Simulation summary

HSE06 run on TaNb5As2P4 in No. 1, neutral P on the Ta site, 48-atom cell finished: calculated HOMO-LUMO gap = 0.000 eV
PBEsol run on VPtSe4, atomically thin sheet (remark: doubtful: the moment doesn't fit the electron count, so bands are partly filled on this k-mesh) finished: calculated HOMO-LUMO gap = 0.000 eV
PBEsol run on Cs5CuBi2 in No. 166, neutral Bi on the Cu site, 32-atom cell finished: calculated HOMO-LUMO gap = 0.000 eV
HLE16 run on vanadium monoselenide in No. 63, Nb at the vanadium position, 1 in 16 finished: calculated HOMO-LUMO gap = 0.178 eV
rVV10 run on InSiTe3 in No. 162 finished: calculated HOMO-LUMO gap = 0.143 eV
HSE06 run on 1T-SnSe2 in P-3m1, Ge substituting for Se, 1 in 18 finished: calculated HOMO-LUMO gap = 0.000 eV
LDA run on InAl5N5P in No. 8 finished: calculated HOMO-LUMO gap = 0.000 eV
optB86b-vdW run on Ta3VN4 in No. 187, neutral Ta on the vanadium site, 32-atom cell finished: calculated HOMO-LUMO gap = 0.000 eV
r2SCAN run on BeO in P42/mnm, Rh substituting for Be, 1 in 16 finished: calculated HOMO-LUMO gap = 1.762 eV
HSE03 run on PdGeS3, Fe at the Pd position in a sheet, 1 in 4 finished: calculated HOMO-LUMO gap = 1.120 eV
r2SCAN run on In2Ga3PSb4 in Cm finished: calculated HOMO-LUMO gap = 0.000 eV
DD-r2SCANH run on barium metavanadate in No. 12, neutral O vacancy defect (site 2 of 3), 27-atom cell finished: calculated HOMO-LUMO gap = 2.889 eV, M_tot per cell = 2 μB, largest local magnetic moment (spin contribution) = 0.712 μB
SCAN+rVV10 run on Sc5In3N8 in P4mm, S substituting for N (site 8 of 8), 12.5% S finished: calculated HOMO-LUMO gap = 0.000 eV
PBEsol run on ordered InP0.2As0.4Sb0.4 in No. 44 finished: calculated HOMO-LUMO gap = 0.000 eV
HSE06 run on ε-indium monoselenide, Pb at the Se position (site 1 of 2), 1 in 16 finished: calculated HOMO-LUMO gap = 0.000 eV
HSE06 run on ordered K1.5Na0.5AuBi in No. 6, In at the Au position, 1 in 8 finished: calculated HOMO-LUMO gap = 0.000 eV
TM run on Sr4GeSeI2 in P2/m, neutral I vacancy (site 2 of 2), 32-atom cell finished: calculated HOMO-LUMO gap = 0.000 eV
r2SCANh run on Cs2AuH5 in No. 107, Rb at the Cs position, 1 in 8 finished: calculated HOMO-LUMO gap = 2.206 eV
PBEsol+D3 run on ordered Cd0.75Hg0.25Se0.25Te0.75 in No. 156 finished: calculated HOMO-LUMO gap = 0.000 eV
LDA run on Ga2AlB2As5 in R3m, neutral As vacancy (next to 4 B), 30-atom cell finished: calculated HOMO-LUMO gap = 0.000 eV
PBEsol run on ordered Hg0.5Zn0.5Te in No. 3 finished: calculated HOMO-LUMO gap = 0.129 eV
evGW0@r2SCAN run on zinkosite (anhydrous zinc sulfate), As at the O position (site 2 of 3), 6.25% As finished: calculated HOMO-LUMO gap = 3.301 eV
HSE12 run on dicopper oxide in No. 224, Ge at the Cu position, 6.25% Ge finished: calculated HOMO-LUMO gap = 0.000 eV
DSH run on HfGeO4 in I41/a, As substituting for O, 1 in 16 finished: calculated HOMO-LUMO gap = 1.985 eV, M_tot per cell = 1 μB, largest local magnetic moment (spin contribution) = 0.235 μB
PBE0 run on TaCl3Br in Immm, neutral Cl vacancy (1-fold site), 30-atom cell finished: calculated HOMO-LUMO gap = 1.594 eV, M_tot per cell = 1 μB, largest local magnetic moment (spin contribution) = 0.362 μB
r2SCAN+rVV10 run on ScAg3As2O7N in No. 8, close pair finished: calculated HOMO-LUMO gap = 0.270 eV
HSE03 run on 413 MAX phase Ti4AlN3, Fe at the Ti position (6-fold site), 12.5% Fe (remark: doubtful: the moment doesn't fit the electron count, so bands are partly filled on this k-mesh) finished: calculated HOMO-LUMO gap = 0.000 eV, M_tot per cell = 4.5 μB, largest local magnetic moment (spin contribution) = 3.718 μB
HSE06 run on Sb4Te3 in No. 166 finished: calculated HOMO-LUMO gap = 0.000 eV
r2SCAN+D3(BJ)-ATM run on GaAl2B2N5 in No. 44, Si at the Ga position, 1 in 5 finished: calculated HOMO-LUMO gap = 0.000 eV
PBEsol run on GaAlNP in No. 8, S at the P position (site 2 of 3), 1 in 9 finished: calculated HOMO-LUMO gap = 0.000 eV
HSE06 run on NaLi2CrO4 in No. 121 finished: calculated HOMO-LUMO gap = 2.165 eV, largest local magnetic moment (spin contribution) = 0.967 μB
CAM-B3LYP run on ordered InP0.875Sb0.125 in No. 160, neutral In vacancy defect (site 1 of 8), 48-atom cell (remark: doubtful) finished: calculated HOMO-LUMO gap = 0.000 eV, M_tot per cell = 1 μB